Computed values

formula & system & method & remark & migration barrier of the pair of substitutional P and a vacancy on Cu sites (along [-101]) [eV] & migration barrier of the pair of substitutional P and a vacancy on Cu sites (along [1-21]) [eV] \\
\hline
P diffusion along the coincident-site Cu(111)/TaN(0001) heterointerface (N-terminated, WC-type TaN) & 4:3 heterointerface supercell, azimuthal angle 30°, misfit strain of -0.6% and -0.6% accommodated in TaN & RPBE & the same calculation in r2SCAN missed its lab check; an idealized interface & 0.95 & 0.95 \\